compound, system, theory, remark, result
Re at the Mo(110)/Ti(0001) coincidence interface, "most stable interstitial site that displaces no host atom, one solute atom per 1.05 nm², matched at 15:14 surface cells, rotated by 0.4°, Ti strained by 1.4% and -0.6%", r2SCAN meta-GGA, "not checked against measurements; an idealized interface, with no sites tried inside the Ti; the partner has distorted; a lower, rearranged form isn't counted; may depend strongly on the coverage", segregation energy relative to a substitutional site in bulk Mo (negative = favorable segregation) -1.52 eV
argutite (GeO2), "O vacancy neighboring a substitutional N impurity at the O site (V_O–N_O), charge +1, nearly C2v symmetry, local vibrational mode: the only one", HSE06 at r2SCAN's lattice, "its lab check passed, but had no case like this", harmonic wavenumber 949 1/cm
Ni72Al18O10 in amorphous form, "melt-quench amorphous model, starting magnetic order ferromagnetic", DFT (PBEsol), "its elements have begun to separate, so it may depend on the cell's size; a learned potential made the glass", minimum O–O interatomic distance 2.38 Å; shortest d(O–Al) 1.76 Å; shortest d(O–Ni) 1.84 Å; minimum Al–Al interatomic distance 2.64 Å; shortest d(Al–Ni) 2.27 Å; minimum Ni–Ni interatomic distance 2.21 Å
amorphous ternary oxide containing indium and gallium in a mole ratio of 1 to 5, "O atom (of a hydroxyl; neighbours Ga at 1.93 Å (which has 4 O), Ga at 2.03 Å (5 O), In at 2.46 Å (6 O); H at 0.997 Å; 1.0 Å from the defect) at interstitial H (charge +1; as a hydroxyl; nearest metals Ga at 2.5 Å, In at 2.6 Å, Ga at 2.6 Å, Ga at 2.7 Å and In at 2.8 Å), spectrum broadened by 1 eV, photon energies calibrated using the experimental ZnO peak", LAK with a full core hole on r2SCAN geometries, not checked against measurements; a learned potential made the glass, "O K-edge XANES peak height (absolute cross section, peak 1 of 2) 1.07 Mb; σ_peak (O K-edge, 2nd of 2 peaks) 1.44 Mb"
Si2Cl6 adsorbed on the Co/Si-terminated (100) surface of CoSi at an acetylacetonate precoverage of 2.6 nm⁻², "1.56 nm² cell, acac: acetylacetonate", r2SCAN+rVV10//rev-vdW-DF2, the same calculation in rev-vdW-DF2 missed its lab check on clean surfaces; the slab's lower magnetic state isn't used, E_ad (negative = bound) -0.55 eV
amorphous ternary oxide containing indium and zinc in a mole ratio of 2 to 1, "O atom (bonded to 2 In and 1 Zn at 1.86 to 2.09 Å), no defects, quench #7", r2SCAN meta-GGA, such values missed their lab check; a learned potential made the glass, ¹⁷O quadrupolar coupling constant C_Q 4.71 MHz; asymmetry η_Q of the quadrupole coupling tensor 0.20
amorphous ternary oxide containing gallium and zinc in a mole ratio of 5 to 1, "O atom (neighbours Ga at 1.86 Å (which has 4 O), Ga at 1.89 Å (4 O), Ga at 1.93 Å (5 O); 2.45 Å from the defect) at interstitial H (charge -1; as H on metal; nearest metals Ga at 1.7 Å, Ga at 1.8 Å, Ga at 2.8 Å, Ga at 3.0 Å and Ga at 3.6 Å)", LAK on r2SCAN geometries, such values missed their lab check; a learned potential made the glass; usually not the lowest form at this charge; includes a lasting rearrangement of the glass, ¹⁷O quadrupolar coupling constant C_Q 5.65 MHz; asymmetry η_Q of the quadrupole coupling tensor 0.36
"Si3N4 (amorphous, rearranged, with NH2 and NH)", "one impact of a neutral 25 eV Ne atom, normal impact, aimed 0.1 Å from the top Si atom, perpendicular distances of the path 0.60 Å to H 0.7 Å above the top and 0.66 Å to N level with the top, slab temperature 0 K, depth zero at the host's highest atom, positive into the slab, negative above", r2SCAN molecular dynamics, "one trajectory, not a mean; a learned potential made the glass", kinetic energy of the impinging particle at a simulation time of 0.8 fs 24.99 eV; kinetic energy of the impinging particle at a simulation time of 5 fs 24.95 eV; kinetic energy of the impinging particle at a simulation time of 9.3 fs 24.30 eV; kinetic energy of the impinging particle at a simulation time of 13.6 fs 19.34 eV; kinetic energy of the impinging particle at a simulation time of 17.8 fs 10.59 eV; kinetic energy of the impinging particle at a simulation time of 19.7 fs 8.26 eV
Si (Fd-3m) doped with 0.463 at.% substitutional N (2.3×10²⁰ cm⁻³), "neutral impurities periodically arranged on sites of 3m symmetry, undoped crystal's r2SCAN cell dimensions, no spin-orbit interaction", r2SCAN meta-GGA, "not checked against measurements; another form is close in energy, and other methods may prefer it; other states lie between the host-like edges", calculated gap between occupied and unoccupied bands of the doped supercell at the sampled k-points 0.578 eV
4H-SiC, "substitutional S impurity at the C site neighboring a substitutional B impurity at the Si site (S_C–B_Si), 4H polytype, charge 0, spin 1/2, on the hexagonal site of C and the hexagonal site of Si, about Cs symmetry, nucleus: Si with 3 C at 1.83 to 1.84 Å and 1 S at 2.23 Å, with the most spin", DD-PBE0 on HSE06 geometries, the cell is far too small for this state; sensitive to the k-mesh, site spin magnetisation (Voronoi-cell integration) 0.120 electrons
Cl on O's site in amorphous InGaZnO4 of low density (5.24 g/cm³), mean over sites, HISS, a learned potential made the glass; not checked against measurements; only 4 of 8 sites gave a value; a lower hop is often missed; one hop doesn't show how mobile it is; the sites that gave a value needn't be typical, "lowest single-hop migration barrier of Cl, charge +1 1.66 eV"
"TiO2(001) (anatase, hydroxylated, terminal OH at 4.7 nm⁻²)", "Cl atom (bonded to Mo, and to Ti of the surface) of intact adsorbed MoO2Cl2, adsorbed at a surface density of 0.78 × 10¹⁴ per cm²", r2SCAN on r2SCAN+rVV10 geometries, the real surface's full reconstruction is left out, "ground-state QTAIM charge of Cl -0.61 e; Bader charge of Cl with the core hole (hole charge included) 0.05 e; screening electrons gained by the adsorbate with the core hole (Bader count, which overstates charge transfer) 0.21"